Q: What does DFT-r2SCAN give for Sc2ZnGe (space group Amm2)?
A: The net magnetic moment is 0.17 μB per atom.

Q: What does r2SCAN+rVV10 give for La2I5 (space group P21/m)?
A: The net magnetic moment is 0.14 μB per atom.

Q: What does DFT-PBE give for orthorhombic barium fluoride (space group Pnma, orthorhombic)?
A: The net magnetic moment is 0.00 μB per atom.

Task: estimate the DFT-r2SCAN result for CaFe2ZrO6 (space group C2/c, monoclinic).
Answer: net magnetic moment 0.00 μB per atom

Task: estimate the r2SCAN+rVV10 result for CaHf3Se6Cl2 (space group R-3m).
Answer: net magnetic moment 0.00 μB per atom

Task: estimate the DFT-r2SCAN result for Sr2FeInO5 (space group Ima2, orthorhombic).
Answer: net magnetic moment 0.00 μB per atom

Q: What does r2SCAN+rVV10 give for Cs3Na2Au3S4 (space group P2/m, monoclinic)?
A: The net magnetic moment is 0.00 μB per atom.

Task: estimate the r2SCAN+rVV10 result for BaZn5P4 (space group R3m, rhombohedral).
Answer: net magnetic moment 0.00 μB per atom

Q: What does DFT-PBE give for BaMg2Si2 (space group I4/mmm, tetragonal)?
A: The net magnetic moment is 0.00 μB per atom.

Q: What does DFT-r2SCAN give for Ti7Fe9Al2 (space group R-3m, rhombohedral)?
A: The net magnetic moment is 0.59 μB per atom.

Task: estimate the DFT-r2SCAN result for ZrBeB4 (space group Cmmm, orthorhombic).
Answer: net magnetic moment 0.00 μB per atom

Task: estimate the r2SCAN+rVV10 result for BaPdCl6 (space group C2/c, monoclinic).
Answer: net magnetic moment 0.00 μB per atom